orthorhombic Cu1 Fe3 Pt2 in No. 65 by r2SCAN+rVV10 => largest atomic moment 3.23 μB, magnetisation 1.49 T, size of the spin polarisation at Fermi level 55 %, lead of parallel spins over the best other order 79 meV per magnetic atom
monoclinic Ge1 H6 K2 Sn1 in No. 6, gap: G0W0, wavelength: 1550, thickness: 500 by r2SCAN+rVV10 => computed Kane energy of the transition across the least direct gap 1.63 eV